DFT results

r2SCAN+rVV10 predicts that anti-K2NiF4-type Sr₄Sb₂O has a heat of formation of -1.84 eV/atom.

r2SCAN+rVV10 predicts that LiGdHg₄Cd₆Te₆Se₆ [P1, No. 1] has a bulk modulus B of 42 GPa.

r2SCAN gives La6MgAl3AsSe13 [P3] a density of 5.34 g/cm^3, an energy relative to competing phases of 52 meV per atom and a cohesive energy per atom of 4.82 eV/atom.

r2SCAN gives LuTi₅Pt₅AuGe₆ [R3m, No. 160] a magnetic moment of 0.00 μB/atom.